| Formula | Space group | Functional | Result |
|---|---|---|---|
| La2Rh12Sb7 | P-3 | r²SCAN | d<sub>NN</sub>(Rh–Sb) 2.57 Å; d<sub>NN</sub>(La–Sb) 3.31 Å |
| K2PrErSe4 | P2/m | r2SCAN+rVV10 | formation energy from the elements -2.03 eV/atom |
| Sc<sub>4</sub>CuAu<sub>2</sub>Ga | R-3m, #166 | r²SCAN | real permittivity ε′ at 633 nm 3.0; imaginary permittivity ε″ at 633 nm 10 |
| LiCo(SeO4)2 | C2/m | r2SCAN+U | average atomic basin volume of lithium from Bader analysis 3.3 Å^3; average atomic basin volume of cobalt from Bader analysis 7.6 Å^3; average atomic basin volume of selenium from Bader analysis 8.2 Å^3; average atomic basin volume of oxygen from Bader analysis 14.4 Å^3 |
| Ca2NpPuP4 | P2/m | r²SCAN | modulus of the Np atomic spin moment with SO coupling 2.84 μB; modulus of the Pu atomic spin moment with SO coupling 4.02 μB; modulus of the P atomic spin moment with SO coupling 0.12 μB |
| AgAu<sub>7</sub>In<sub>2</sub>Sb<sub>2</sub> | C2/m, #12 | r²SCAN | average Bader charge of Ag 0.29 e; average Bader charge of Au -0.37 e; average Bader charge of In 0.76 e; average Bader charge of Sb 0.38 e |
| GdCoSi<sub>2</sub> | Cmcm, #63 | r²SCAN | average Bader charge of Gd 1.55 e; average Bader charge of Co -0.94 e; average Bader charge of Si -0.31 e |
| Mg<sub>4</sub>Rh<sub>7</sub>P<sub>6</sub> | Im-3m, #229 | r²SCAN | orbital-resolved DOS at E<sub>F</sub> for Rh 4d (eV⁻¹ per Rh atom) 0.34; orbital-resolved DOS at E<sub>F</sub> for P 3p (eV⁻¹ per P atom) 0.20 |